With ωB97M-V//ωB97X-D3(BJ), we obtain for the reactant complex of the gas-phase insertion PtCl2(CO)2 + SiCl2 → Pt(SiCl3)Cl(CO)2 (singlet) (remark: not checked against measurements) a H − H(separated reactants) at 298 K of -36.0 kJ mol⁻¹.

Calculations on the reaction Ni* + 2 F* + HCl(g) → Ni vacancy + NiFCl(g) + HF(g) at a top Ni atom (originally bonded to 5 F) on NiF2(110) (1.20 nm² cell) with rev-vdW-DF2//r²SCAN+rVV10 (remark: r2SCAN+rVV10 missed its lab check on which materials etch; its electronic state is in doubt) yield a net reaction energy per atom removed of 3.52 eV.

With HSE06 on r²SCAN geometries, we obtain for an O atom (bonded to 1 In and 2 Ga; 3.32 Å from the defect) at interstitial H (charge +1; as a hydroxyl; nearest metals In at 2.4 Å, In at 2.6 Å, Ga at 2.7 Å, In at 3.1 Å and In at 3.3 Å) in amorphous 2:2:1 indium-gallium-zinc oxide (remark: such values missed their lab check; a learned potential made the glass; includes a lasting rearrangement of the glass) a ¹⁷O quadrupole coupling constant (C_Q) of 4.16 MHz.

With harmonic transition-state theory on RPBE//rev-vdW-DF2, we obtain for SiH2I2* → SiH2I* + I* on Si-terminated tetragonal MoSi2(112) with 16.9 preadsorbed Si atoms/nm² (periodic surface cell of 1.24 square nanometres) (remark: the surface itself rearranges; the layer rearranges into a lower form than its reference; the layer has a lower arrangement that the search missed; counts from the reactant's rearranged layer; the reactant is unbound in this method, so this means little) a log10(k_1/s⁻¹), forward step, T = 200 °C of 8.7, a log10(k_1/s⁻¹), forward step, T = 300 °C of 9.4 and a log10(k_1/s⁻¹), forward step, T = 400 °C of 9.8.

With r²SCAN+rVV10, we obtain for the reaction [C4H7O]* + MoCl5 → Cl* + [C4H7O]MoCl4* at a full inhibitor layer of butanal (bound by butanal → C4H7O* + ½ H2; 5.6 per nm²) on clean (100) surface of TiN (1.78 nm² periodic slab model) (remark: not checked against measurements; the top may be a constrained point on the way into the layer) an apparent activation energy relative to the separated reactants of 0.05 eV.

With r²SCAN ΔSCF on r²SCAN+rVV10 geometries, we obtain for a surface Ir atom (bonded to O and 9 Ir, and to S of the adsorbate; 1.1 Å below the adsorbate-free surface's top heavy atom; one of 2 alike) beside adsorbed atomic S on Ir(111) with one fcc-bound O atom per four top-layer Ir atoms (2×2 periodicity) (adsorbate coverage of 0.98 per nm²) an Ir 4f7/2 binding energy (referenced to the Fermi level, calibrated to one measured line) of 60.98 eV, a binding energy offset of the iridium 4f7/2 photoemission peak from the substrate's own peak of 0.17 eV, an initial-state contribution to the Ir 4f7/2 core-level shift relative to the substrate peak of 0.07 eV and an Ir 4f7/2 XPS shift due to final-state effects, measured from the substrate's own peak of 0.10 eV.

With ωB97M-V//r²SCAN+rVV10 with a CCSD(T) cluster correction, we obtain for the reaction PH3(g) + H* → PH2* + H2(g) (exchange with a surface group; the two bonds swap partners) at a surface Si atom on hydrogen-terminated Si(111) surface (1.15 nm² simulation cell) (remark: not checked against measurements) an activation energy from the adsorbed state of 2.46 eV, a TS energy vs. separated reactants of 2.30 eV, an energy barrier of the reverse surface reaction, from adsorbed products of 2.63 eV and an E_a,overall incl. desorption (largest energy increase from any state to a later one) of 2.46 eV.

Calculations on reacted CCl4 (split into CCl2 (on Cu) and 2 × Cl (on Cu)) on bare Cu(111) slab (adsorbate coverage of 1.14 per nm²) with r²SCAN on r²SCAN+rVV10 geometries (remark: other products may be lower) yield a Φ (with adsorbate) of 5.17 eV.

Calculations on the reaction phenol → OPh* + H* (by O-H scission) on Mo(110) (clean surface) (1.12 nm² periodic slab model) with r²SCAN+rVV10 yield a d_TS(O–H) of the bond cleaved in the reaction of 1.24 Å, a lower limit of the transition-state imaginary frequency of 1319 1/cm and a ZPE correction to E_TS (reference: separated reactants) of -0.27 eV.

Calculations on gaseous Hf(MeCp)⁻ (triplet, anion of: (methylcyclopentadienyl)hafnium) with PBE0-D3(BJ)//ωB97X-D3(BJ) (remark: a ground state's spin is unsure; more diffuse functions might bind the anion more) yield a singlet–triplet electronic energy gap (E_S − E_T) of 0.26 eV.

With r²SCAN ΔSCF on r²SCAN+rVV10 geometries, we obtain for a C atom (bonded to O and Co; one of 3 alike) of intact adsorbed dicobalt hexacarbonyl tert-butylacetylene on bare RuAl (110) substrate (adsorbate coverage of 1.00 per nm²) (remark: not checked against measurements; at best metastable, as a reacted form is lower) a core-level C 1s binding-energy shift (relative to C bonded to O and Co in gaseous CCTBA, after adding the adsorbate-free surface's work function) of -2.04 eV, an initial-state part of the C 1s shift (relative to C bonded to O and Co in gaseous CCTBA, after adding the adsorbate-free surface's work function) of -0.01 eV and a final-state (screening) part of the C 1s shift (relative to C bonded to O and Co in gaseous CCTBA, after adding the adsorbate-free surface's work function) of -2.03 eV.

With HSE06+rVV10 on r²SCAN+rVV10 geometries, we obtain for one Sn atom on free-standing monolayer h-BN with a single N vacancy (where it lands from above, in a periodic sheet of 71 atoms) a HOMO energy relative to the vacuum level on the atom's side of -5.21 eV and a lowest unoccupied eigenvalue aligned to the electrostatic vacuum potential on the atom's side of -3.57 eV.

With r²SCAN+rVV10, we obtain for one H2O molecule in amorphous SiO2 with one OH group to six Si (modelled as Si36O75H6) (remark: not checked against measurements; the glass is a bond-switching model; in some cells a lower path may be missing) an activation energy for permeation, from the gas phase to the top of the easiest path through the glass (median of 5 cells) of 0.10 eV, a ZPE-corrected permeation barrier (highest point on the lowest-barrier path through the glass, relative to the free gas, median of 5 cells) of 0.21 eV, a median percolation barrier for diffusion through 5 glass cells, each measured from its deepest site of 0.87 eV and a ZPVE-corrected diffusion energy barrier (top of the easiest percolation path through the glass, lowest-energy site taken as zero, median over 5 cells) of 0.85 eV.

Calculations on a Li(i) center in rhombohedral AlF3 (chemical potentials referenced to the elemental phases) with rev-vdW-DF2 with HSE06 band edges (remark: a lower state may be missing; not checked against measurements) yield a formation energy with the Fermi level at midgap of -2.49 eV and a q minimizing the formation energy E_f(q) at E_F = E_g/2 above the VBM of 1 e.

With DFT-r2SCAN, we obtain for Si on Zr's site paired with one Zr vacancy in ZrSi2 [Cmcm] (remark: this method missed its lab check on diffusion in compounds; a lower path may exist) a migration energy along a of 2.86 eV, an E_a for diffusion ∥ a, including the formation energy, stoichiometric material at 300 °C of 5.65 eV, a migration barrier along the a axis relative to the lowest metastable state on the path of 2.78 eV, an E_m along b of 4.91 eV, a b-axis diffusion activation energy, E_f + E_m, stoichiometric crystal at 300 °C of 7.71 eV and a diffusion barrier along [010] with the lowest metastable state along the pathway as the energy zero of 4.84 eV.

With CCSD(T)//PBE0-D3(BJ), we obtain for the gas-phase reaction B(NMe2)2(OH) → B(NMe2)2 + OH (remark: not checked against measurements) a BDE at 298 K of 586.1 kJ mol⁻¹.